| crystal | system | method | remark | site spin magnetisation (Voronoi-cell integration) [electrons] |
|---|---|---|---|---|
| baddeleyite-type hafnium dioxide | N–N defect pair (N_O–N_O), charge -1, spin 1/2, on the O site with 4 Hf at a mean 2.20 Å and the O site with 4 Hf at a mean 2.20 Å, about Ci symmetry, nucleus: Hf with 5 O at 2.05 to 2.26 Å and 2 N at 2.11 to 2.25 Å, 2.11 Å from the atom with the most spin, mean of 2 alike | PBEsol on HSE06 geometries | this charge is never the stable one | 0.008 |